Within PBEsol on HSE06 geometries, a Cu_Si center in diamond cubic Si (Fd-3m) (charge +1, spin 1, about C3v symmetry, nucleus: Si with 3 Si at 2.35 to 2.36 Å and 1 Cu at 2.42 Å, 2.42 Å from the atom with the most spin) (remark: the ground state is unsure) is found to have a spin density integrated over the atom's Voronoi cell of 0.046 electrons. Within HSE06, a nearest-neighbor N_C–Vac_C pair in 4H-SiC (P63mc) (4H polytype, charge 0, spin 1/2, on the hexagonal site of C and the quasi-cubic site of C, about Cs symmetry, nucleus: Si with 2 C at 2.01 Å and 3 Si at 2.37 to 2.63 Å, 2.63 Å from the atom with the most spin) is found to have a spin density integrated over the atom's Voronoi cell of 0.110 electrons, a s-projected spin magnetization within the atom's PAW sphere of -0.009 electrons, a p-orbital spin population in the atom's PAW sphere of 0.004 electrons and a d-orbital spin population in the atom's PAW sphere of 0.029 electrons. A nearest-neighbor C_O–C_O pair in α-quartz SiO2 (P3221) (charge -1, spin 1/2, about C1 symmetry, nucleus: Si with 3 O at 1.63 to 1.66 Å and 1 C at 1.81 Å, 1.81 Å from the atom with the most spin) was studied in PBEsol on HSE06 geometries, where its spin density integrated over the atom's Voronoi cell equals 0.049 electrons. Within DD-PBE0 on HSE06 geometries, a nearest-neighbor Al_Hf–H_i pair in monoclinic HfO2 (P21/c) (charge -1, spin 1/2, about C1 symmetry, nucleus: Hf with 7 O at 2.05 to 2.24 Å, 3.43 Å from the atom with the most spin) (remark: this charge is never the stable one) is found to have a spin density integrated over the atom's Voronoi cell of 0.030 electrons.